Computed values

| Crystal | Space group | Case | Functional | Remark | Result |
|---|---|---|---|---|---|
| alpha-quartz SiO2 | P3221 | N on O's site next to Zr on Si's site, in its lowest form at each charge | DD-r²SCAN | depends on the cell's size; not checked against measurements | lowest principal value of the defect elastic dipole, q = +1, Fermi energy at the valence-band maximum (expansion positive) -17.5 eV; second-largest principal value of the elastic dipole tensor Pij at q = +1 with the Fermi level at the valence band edge (positive sign for expansion) 6.1 eV; largest principal elastic dipole component, q = +1, Fermi level referenced to and set at the VBM (positive sign for lattice dilation) 17.0 eV |
| Mn-decorated Σ13(510)/[001] STGB in bcc-Mo | - | 1.32 solute atoms per nm² | PBEsol | the same calculation in r2SCAN missed its lab check | segregation energy at the most favorable segregation site, referenced to the lowest-energy bulk Mo site (negative means segregation is favorable) -0.71 eV |
| baddeleyite-type hafnia | - | Sr–Nb defect pair (Sr_Hf–Nb_Hf), charge 0, spin 1/2, about C1 symmetry, nucleus: O with 1 O at 2.08 Å and 4 Hf at 2.19 to 2.46 Å, 2.08 Å from the atom with the most spin | HSE06 | this charge is never the stable one | smallest-magnitude principal value of the ¹⁷O hyperfine tensor -10.4 MHz; ¹⁷O A-tensor eigenvalue of intermediate magnitude -11.5 MHz; ¹⁷O principal hyperfine coupling constant (largest in magnitude) -220 MHz; core-polarisation term of the isotropic ¹⁷O HFCC 59.6 MHz |
| amorphous In-Ga-Zn-O (In:Ga:Zn = 3:2:1) | - | O atom (bonded to 2 In, 1 Ga and 1 Zn; 3.22 Å from the defect) at interstitial H (charge -1; as H on metal; nearest metals In at 1.8 Å, In at 2.2 Å, Zn at 2.8 Å, In at 3.2 Å and Ga at 3.4 Å) | r2SCAN | such values missed their lab check; a learned potential made the glass; usually not the lowest form at this charge | C_Q(¹⁷O) -2.51 MHz; electric-field-gradient (EFG) asymmetry η 0.51 |
| cubic yttria | Ia-3, No. 206 | Sb substituting for Y (Sb_Y), charge +1, spin 1/2, on the Y site with 6 O at a mean 2.28 Å, about C3 symmetry, nucleus: Y with 6 O at 2.24 to 2.33 Å, 4.01 Å from the atom with the most spin, mean of 3 alike | PBEsol on HSE06 geometries | this charge is never the stable one | N↑ − N↓ in the atom's Voronoi cell 0.004 electrons |
| polar orthorhombic (Pca21) Hf0.5Zr0.5O2 with Lu on 6.25% of the cation sites and compensating vacancies on 1.56% of the O sites | - | clamped to the polar phase's (001) plane at 0% biaxial strain, in its own lowest orientation, one quasi-random Hf15Zr15Lu2O63 cell | r²SCAN+rVV10 | - | mean net Bader charge of Lu 2.21 e; mean net Bader charge of Hf 2.73 e; mean net Bader charge of Zr 2.69 e; mean net Bader charge of O -1.36 e |
| free-standing monolayer 1H-MoS2 with a vacancy of one Mo and all its six S neighbours | - | in a periodic sheet of 74 atoms | r²SCAN+rVV10 | - | total magnetic moment μ_tot (spin contribution) 6 μ_B; radius of the widest straight channel through the sheet (to the nuclei) 3.09 Å; largest displacement of an atom as the defect relaxes 0.31 Å |
| an O vacancy with 2 N in place of 2 O beside it near the interface of Al2SiO5 on GaN(0001) | - | 0.8 Å into the amorphous Al2SiO5 from interface 1, the Ga face, (0001), of GaN against Al2SiO5 | HSE06 | one site in one model; a metastable level; involves a charge at which two N have bonded as N2 or its anion; the defect moves or rebonds away from this site; includes a wider rearrangement of the stack; an unsure charge correction; its depth differs with its charge; this method missed its lab check | energy of the +2/+1 transition level relative to the valence-band edge of GaN 2.22 eV |
| Si (silicon) | - | F–Ge defect pair (Fᵢ–Ge_Si), net spin 1 μB at charge 0 and 0 μB at charge -1, in a metastable form at charge 0 | DD-r²SCAN | one charge is never the lowest (negative U); the pair isn't bound at some charges | (0/−1) thermodynamic transition level above the valence band edge 0.06 eV; (0/−1) thermodynamic transition level below the conduction band edge 1.09 eV |
| ordered Hf₀.₅Zr₀.₅O₂ | Pc, No. 7 | Ti–N defect pair (Ti_Hf–N_O), polar orthorhombic phase, Hf and Zr in alternate (001) planes, charge -1, on the O site with 2 Hf at 2.12 to 2.24 Å and 2 Zr at 2.15 to 2.26 Å | r2SCAN | such values missed their lab check, which had only other elements; the frozen core may make Hf's shifts 10 to 20% too large | ΔEB(Hf 4f) w.r.t. perfect bulk (initial-state approx., 1 atom, 2.7 Å from defect center) -0.36 eV; ΔEB(Hf 4f) w.r.t. perfect bulk (initial-state approx., 1 atom, 4.6 Å from defect center) -0.21 eV |
| surface reaction SiH₂I₂* → SiHI₂* + H* over NiSi(111) (Ni/Si termination) at an iPr-amd coverage of 1.3 per nm² | - | 1.54 nm² cell, iPr-amd: N,N'-diisopropylacetamidinate | RPBE//rev-vdW-DF2 | not checked against measurements; an adsorbed state may be short-lived | ΔE of reaction with adsorbates at infinite separation -0.29 eV |
| clean GaAs(001)-c(4×4)β surface | - | reaction H2Se(g) → SeH* + H* (dissociative adsorption) at the two atoms of one dimer (bare As and bare As), the dimer is the middle one of its block, 1.28 nm² cell | r²SCAN+rVV10 | this method missed its lab check on barriers | energy barrier measured from the adsorbed state 1.06 eV; transition state energy with respect to the isolated reactants 0.82 eV; energy barrier of the reverse step 0.23 eV; ΔE‡_overall, largest rise from any state to a subsequent one 1.06 eV |
| cubic rocksalt (B1) Zn₀.₆₇Mg₀.₃₃O doped with germanium on 4.17% of the cation sites, charge-balanced by vacancies on 4.17% of the cation sites | - | stress-free, one quasi-random Zn28Mg16Ge2O48 cell | r²SCAN+rVV10 | - | mean net Bader charge of Zn 1.33 e; mean net Bader charge of Mg 1.75 e; mean net Bader charge of Ge 2.48 e; mean net Bader charge of O -1.46 e |
| wurtzite GaN doped with 33.3% Lu on the cation sites | - | (0001) film at +1% biaxial strain, one quasi-random Ga32Lu16N48 cell, uniform polarization reversal through the layered hexagonal structure | HSE06 on r²SCAN+rVV10 geometries | - | computed band gap (at the transition state) 2.6 eV |
| an N dangling bond (backed by three Ga) with added OH near the interface of Si3N4 on the polar faces of GaN | - | 1.0 Å into the GaN from interface 2, the N face, (000-1), of GaN against Si3N4 | r2SCAN | one site in one model; shallow levels aren't counted; a lower structure may be missing; a nearby site is lower; a lower state of another sort isn't counted; its depth differs with its charge | q (E_VBM ≤ EF ≤ E_CBM, GaN) 0.00 e |
| amorphous InGaZnO₄ (bare surface) | - | one impact of a neutral 15 eV Ar atom, incident along the normal, aimed at a point 0.1 Å from the highest In atom, on a line that passes 1.69 Å from O at the top and 0.10 Å from In 1.2 Å below the top, slab at 0 K, at the moment of the greatest force on the projectile | r²SCAN+rVV10 on r²SCAN geometries | not checked against measurements; one trajectory, not a mean; a learned potential made the glass | PE vs. resting slab + distant projectile 10.58 eV |